First-principles data

Calculations on wurtzite AlN with In on 41.7% of the cation sites (stress-free, one quasi-random Al28In20N48 cell, single domain) with r2SCAN+rVV10 yield an electronic (clamped-ion) part of the piezoelectric coefficient e33 of -0.63 C/m2, an ionic contribution to the piezoelectric coefficient e33 of 1.92 C/m2 and an unrelaxed-ion elastic constant C33 of 408 GPa.